DFT results

MACE-MPA-0 (machine-learned potential) predicts that the (110) surface of Pb2Ti3O8 (space group C2/m) (10.6 Å film) has a surface energy σ of 0.44 J m-2.

MACE-MPA-0 (machine-learned potential) gives the (10-11) surface of LaMn6Sn4Ge2 (space group P6/mmm) (4.1 Å film) a surface energy σ of 1.13 J m-2.

r2SCAN+SOC gives the (100) surface of Au2InSn (space group Pmmn) (6.4 Å film) (remark: doubtful: it includes the strain energy of another functional's geometry) a surface energy σ of 0.80 J m-2.

rMS-RPBEl predicts that the (100) surface of KMoPO5Cl (space group P4/nmm) (12.9 Å film) (remark: doubtful: it includes the strain energy of another functional's geometry) has a surface energy σ of 0.21 J m-2.

DFT (LDA) predicts that the (110) surface of GaAl2P3 (space group C222_1) (10.4 Å film) (remark: doubtful: it includes the strain energy of another functional's geometry) has a surface energy σ of 1.64 J m-2.

DFT (LDA) gives the (101) surface of IrNiCu4 (space group P4/mmm) (10.1 Å film) (remark: doubtful: it includes the strain energy of another functional's geometry) a surface energy σ of 2.28 J m-2.

SevenNet-l3i5 (machine-learned potential) predicts that the (100) surface of MgLa2Y (space group I-4m2) (12.3 Å film) has a surface energy σ of 0.42 J m-2.

LDA+U gives the (110) surface of Co2P2O7 (cobalt pyrophosphate) (space group C2/m) (15.0 Å film) (remark: doubtful: it includes the strain energy of another functional's geometry) a surface energy σ of 0.83 J m-2.

DFT-r2SCAN gives the (100) surface of Pb5Se2Te3 (space group Immm) (8.9 Å film) (remark: doubtful: the cells may differ in a second way, such as a distortion that only some of them made, so their differences needn't come from the stated change) a surface energy σ of 0.27 J m-2.

SOGGA predicts that the (11-20) surface of Pb3CdTe4 (space group R-3m) (11.2 Å film) (remark: doubtful: it includes the strain energy of another functional's geometry) has a surface energy σ of 0.40 J m-2.

PET-MAD-S 1.6 (machine-learned potential) gives the (11-20) surface of BaPbF6 (barium hexafluoroplumbate) (space group R-3) (3.7 Å film) a surface energy σ of 0.32 J m-2.

r2SCAN+SOC gives the (11-20) surface of LaYSeS (space group R3m) (4.0 Å film) (remark: doubtful: it includes the strain energy of another functional's geometry) a surface energy σ of 1.03 J m-2.

SevenNet-0+D3(BJ) (machine-learned potential) gives the (11-20) surface of LaAgSeTe (space group R-3m) (9.5 Å film) a surface energy σ of 0.65 J m-2.

AM05 predicts that the (11-20) surface of LaYAsSb (space group R3m) (8.6 Å film) (remark: doubtful: it includes the strain energy of another functional's geometry) has a surface energy σ of 1.11 J m-2.

SG4 predicts that the (100) surface of CaPdPtGe2 (space group P4/nmm) (8.6 Å film) (remark: doubtful: it includes the strain energy of another functional's geometry) has a surface energy σ of 1.12 J m-2.

SevenNet-0 (machine-learned potential) gives the (100) surface of SrHfPt (space group P4/nmm) (7.0 Å film) a surface energy σ of 0.74 J m-2.

DFT-PBEsol gives the (100) surface of BaSr3Pd (space group I4mm) (6.0 Å film) a surface energy σ of 0.40 J m-2.

PET-OMAD-S (machine-learned potential) predicts that the (001) surface of MnP-type rhodium germanide (6.5 Å film) has a surface energy σ of 1.68 J m-2.

DFT-r2SCAN gives the (100) surface of Ta4FeCo (space group I422) (9.0 Å film) a surface energy σ of 3.16 J m-2.

DFT-r2SCAN gives the (001) surface of Ag8Cu (space group P-1) (18.3 Å film) a surface energy σ of 1.08 J m-2.

DFT-HSE06 predicts that the (11-20) surface of ZrPtGe (space group P6_3mc) (8.6 Å film) (remark: doubtful: it includes the strain energy of another functional's geometry) has a surface energy σ of 2.06 J m-2.

DFT-PBEsol gives the (11-20) surface of CaLaPt4In2 (space group P-6m2) (4.6 Å film) a surface energy σ of 1.09 J m-2.

DFT-PBEsol gives the (100) surface of Pd5Sn (space group C2/m) (4.1 Å film) a surface energy σ of 1.85 J m-2.

PET-MAD-S 1.6 (machine-learned potential) predicts that the (110) surface of Ag7Al3 (space group Pmm2) (4.7 Å film) has a surface energy σ of 0.81 J m-2.